DFT results

CF5NS2 (01-2) surface [P-1] / r²SCAN+rVV10 / surface energy per unit area 0.11 J m⁻²
MnP-type IrSi / r2SCAN / shear modulus μ 95 GPa / Young's modulus (Y) 251 GPa
monoclinic LiMnO2 / HSE06 / computed minimum direct band gap 3.78 eV / volumetric mass density 4.24 g/cm^3 / energy above the lowest-energy combination of other phases -41 meV per atom [experimental value: LiMnO2 (orthorhombic, Pmmn): density = 4.2 g/cm³]
antifluorite AsRh2 / r2SCAN / relative energy E_rel of the rutile-type polymorph 502 meV per atom
ordered Ta0.5Nb0.5C [R-3m] / r2SCAN / net spin moment 0.00 μ_B/atom
C2Ti3Tl [P63/mmc] / r2SCAN / net spin moment 0.00 μ_B/atom
Mg2VO3 [P-3m1] / r²SCAN+U / formation enthalpy -2.74 eV/atom
MgScAlO4 [R3m] / r2SCAN / volumetric mass density 3.54 g/cm^3 / energy above the lowest-energy combination of other phases 54 meV per atom / cohesive energy (E_coh) 6.33 eV/atom
BiCrO6Te [P-31c] / r2SCAN / incompressibility 152 GPa
B2Fe [Pnma] / HSE06 / computed E_gap 1.18 eV
AgZnZr [P63/mmc] / derived from VASP (r²SCAN) and from the RPA on the volume (on r²SCAN's orbitals) / contraction due to the RPA correction 0.8 %
AlN3Ti4 MAX phase / linear response in r²SCAN / λep (r2SCAN) 0.12
Pd4InSi [Pnma], (100) surface / r2SCAN / vacuum work function 4.45 eV
Cs2F6LiTl [Fm-3m] / r2SCAN / shear modulus μ 13 GPa / Young's modulus (Y) 36 GPa
CaO3 [Aea2] / HSE06 / net spin moment 0.00 μ_B/atom
CaCo2Ga3 (100) surface [Cmcm] / r2SCAN / surface energy per unit area 1.09 J m⁻²